Simulation summary

amorphous HfO$_2$ surface at a coverage of 6.7 OH per nm², surface Hf atom (bonded to 6 O, and to S of the adsorbate; 3.3 Å below the adsorbate-free surface's top heavy atom) beside intact adsorbed BuSH, 0.84 nm⁻² coverage by HSE06 ΔSCF on r2SCAN+rVV10 geometries (remark: its lab check passed, but had no case like this; one small patch, and a learned potential made the glass; less sure for a transition metal in a compound) => core-level Hf 4f7/2 binding-energy shift (relative to the substrate's own line) 0.22 eV